First-principles data

At the r²SCAN level, Y2MoCoSi2C in Cm, #8 shows an ε_1 at 633 nm of 4.6 and an imaginary part of the dielectric constant at a wavelength of 633 nm of 19.

At the r2SCAN+rVV10 level, the rubidium palladium selenide RbPdSe in C2/m, #12 shows an ε_1 at 633 nm of 3.2 and an imaginary part of the dielectric constant at a wavelength of 633 nm of 2.1.

According to r²SCAN, the platinum silver boride Pt9Ag3B5 in P-62m, #189 has an ε_1 at 633 nm of -0.41 and an imaginary part of the dielectric constant at a wavelength of 633 nm of 23.

According to r2SCAN+rVV10, the bismuth selenide Bi2Se in P-3m1, #164 has an ε_1 at 633 nm of 30 and an imaginary part of the dielectric constant at a wavelength of 633 nm of 32.

At the r²SCAN level, Mg4Pd3Zn intermetallic in P4/mmm, #123 shows an ε_1 at 633 nm of -14 and an imaginary part of the dielectric constant at a wavelength of 633 nm of 11.

At the r²SCAN level, SrMgSn in Pnma shows an ε_1 at 633 nm of 17 and an imaginary part of the dielectric constant at a wavelength of 633 nm of 26.

At the r²SCAN level, Ti2CrNiRh2Al2 in P-4m2 shows an ε_1 at 633 nm of 7.7 and an imaginary part of the dielectric constant at a wavelength of 633 nm of 24.

According to r²SCAN, Sc4Ru2Cu intermetallic in R-3m, #166 has an ε_1 at 633 nm of -3.7 and an imaginary part of the dielectric constant at a wavelength of 633 nm of 25.

At the r²SCAN level, MgIrAl2 in Cmcm shows an ε_1 at 633 nm of -9.7 and an imaginary part of the dielectric constant at a wavelength of 633 nm of 16.

At the r²SCAN level, PdAuIn2 intermetallic in P-3m1, #164 shows an ε_1 at 633 nm of -13 and an imaginary part of the dielectric constant at a wavelength of 633 nm of 9.9.

At the r2SCAN+rVV10 level, SrRhBi2 intermetallic in P4/nmm, #129 shows an ε_1 at 633 nm of -6.8 and an imaginary part of the dielectric constant at a wavelength of 633 nm of 14.

At the r²SCAN level, Hf2Ni2Ga intermetallic in P4/mbm, #127 shows an ε_1 at 633 nm of 1.3 and an imaginary part of the dielectric constant at a wavelength of 633 nm of 19.

According to r²SCAN, FeB-type YCu in Pnma, #62 has an ε_1 at 633 nm of -8.1 and an imaginary part of the dielectric constant at a wavelength of 633 nm of 14.

According to r²SCAN, AuSb2 in Pa-3 has an ε_1 at 633 nm of -3.6 and an imaginary part of the dielectric constant at a wavelength of 633 nm of 33.

At the r²SCAN level, Ti8C4O3 in C2/m, #12 shows an ε_1 at 633 nm of -4.1 and an imaginary part of the dielectric constant at a wavelength of 633 nm of 15.

According to r²SCAN, MgPd4Pt4 intermetallic in I4/mmm, #139 has an ε_1 at 633 nm of -19 and an imaginary part of the dielectric constant at a wavelength of 633 nm of 18.